{"compound": "AsOYZn", "space_group": "R-3m", "method": "r2SCAN meta-GGA", "arsenic electric field gradient (V_zz) [×10²¹ V/m²]": 4.19, "quadrupole asymmetry parameter for arsenic": 0.00, "unsigned quadrupole coupling constant (QCC) of As [MHz]": 31.5, "frequency of the uppermost As NQR line [MHz]": 15.7, "oxygen electric field gradient (V_zz) [×10²¹ V/m²]": -2.26, "quadrupole asymmetry parameter for oxygen": 0.00}
{"compound": "FeTaO4", "space_group": "Pna21", "method": "r2SCAN+U", "iron electric field gradient (V_zz) [×10²¹ V/m²]": 3.10, "quadrupole asymmetry parameter for iron": 0.71, "tantalum electric field gradient (V_zz) [×10²¹ V/m²]": 15.9, "quadrupole asymmetry parameter for tantalum": 0.60, "unsigned quadrupole coupling constant (QCC) of Ta [MHz]": 1215, "frequency of the uppermost Ta NQR line [MHz]": 250}